Computed values

With GGA-PBEsol, we obtain for Si substituting for Ga in BaZnGa (space group P-6m2) (1 in 8) a density of states within about 0.4 eV of the Fermi level of 0.803 states/eV per atom. With r2SCAN+SOC, we obtain for a substitutional In impurity at the Mg site in LaMg₂Pt (space group Cmcm, no. 63) (substitution level 1/12) a density of states within about 0.4 eV of the Fermi level of 0.515 states/eV per atom. With r²SCAN, we obtain for a substitutional Cr impurity at the Cu site in Cu₂MgO₃ (space group Pmmn, no. 59) (substitution level 1/16) (remark: doubtful) a density of states within about 0.4 eV of the Fermi level of 0.258 states/eV per atom, a net spin moment of the cell of 0.075 μB and a spin polarisation near the Fermi level of -2.63 %. With r2SCAN-L, we obtain for a neutral vacancy on the Pd sublattice in Pd₂W (space group Immm, no. 71) (27-atom host supercell) a density of states within about 0.4 eV of the Fermi level of 0.598 states/eV per atom.